Calculated properties

Q: What does DFT (PBEsol) give for SiGe₂P₄ [#11]?
A: The ΔEf is 0.19 eV/atom.